DFT results

## SrMg2N2 (space group P-3m1)
BSE on r2SCAN results
linear dichroism of the N K edge: 1.64 Mb
depth of the N K edge's first peak under the conduction band by the Bethe-Salpeter equation: -0.8 eV

## ordered Ga0.5Al0.5N (space group Pna21)
BSE on r2SCAN results
linear dichroism of the N K edge: 2.22 Mb
depth of the N K edge's first peak under the conduction band by the Bethe-Salpeter equation: -1.2 eV

## YWN3 (space group C2/c)
BSE on r2SCAN results
linear dichroism of the N K edge: 3.49 Mb
depth of the N K edge's first peak under the conduction band by the Bethe-Salpeter equation: 0.8 eV

## LiNO3 (space group R-3c)
BSE on r2SCAN results
linear dichroism of the N K edge: 21.49 Mb
depth of the N K edge's first peak under the conduction band by the Bethe-Salpeter equation: 6.6 eV